At the transition-state theory on optB88-vdW//r2SCAN+rVV10 (no better than guessing on published processes) level, the initial uptake of bis(ethylcyclopentadienyl)ruthenium with no inhibitor on bare Rh(111) vs. methylated a-SiO2 as a SiOCH model (2.8 nm⁻² Si-CH3, 1.4 nm⁻² OH) (partial pressure of the precursor: 10 Pa) (remark: r2SCAN+rVV10 missed its lab check on sticking probabilities; first steps on ideal surfaces, not a film's selectivity; one patch of a glass that a learned potential made; the slab may have a lower form; this approach missed its lab check on selectivity; uptake on Rh(111) may be too high; uptake on SiOCH may be too high) shows a base-10 logarithm of the uptake rate on Rh(111) relative to SiOCH at 250 °C of 14.7 and a base-10 logarithm of the uptake rate on Rh(111) relative to SiOCH at 350 °C of 12.4.